substitutional F at a lattice site 2.3 Å below the stepped Mo(321) surface, structural relaxation displaces fluorine from the site by r2SCAN+rVV10 on rescaled rev-vdW-DF2 geometries (remark: the same calculation in rev-vdW-DF2 missed its lab check on pure metals) → substitution energy (F taken from gaseous HF minus ½ H2, Mo returned to solid Mo) 3.40 eV, segregation energy (from the like site 4.0 Å deep, negative if this site is favored) -0.37 eV
H atom transfer from adsorbed CH3NHCH2CH2N(CH3)CH3 to the Si-terminated CoSi2(111) surface, leaving CH3N(CH3)CH2CH2NCH3* by harmonic transition-state theory on optB88-vdW//rev-vdW-DF2 (remark: the same calculation in rev-vdW-DF2 missed its lab check on barriers) → log10 of the forward rate constant in s⁻¹ (200 °C) 7.0, log10 of the forward rate constant in s⁻¹ (300 °C) 8.2, log10 of the forward rate constant in s⁻¹ (400 °C) 9.0, log10 of the backward rate constant in s⁻¹ (300 °C, per site at unit coverages) 5.9, log10 of the reaction probability per collision from the gas (300 °C) 0.0